r²SCAN gives GaNi2Ti2 (P4/mbm) an E_f of -0.5 eV/atom.
r²SCAN predicts that CuGa5 (I4/mcm) has an E_f of 0.0 eV/atom.
r²SCAN gives BiClO3Se (Pnma) an E_f of -1.1 eV/atom.
r2SCAN+rVV10 gives C18H15NO4 (P-1) an E_f of -0.2 eV/atom.
r²SCAN gives MnSi3Ta2 (P6_3/mmc) an E_f of -0.5 eV/atom.
r²SCAN predicts that BaCu2H4 (Cc) has an E_f of -0.3 eV/atom.
r²SCAN predicts that Ca4CuIn3 (P4/mmm) has an E_f of -0.4 eV/atom.
r²SCAN gives O6PdPuSr (P-31c) an E_f of -2.1 eV/atom.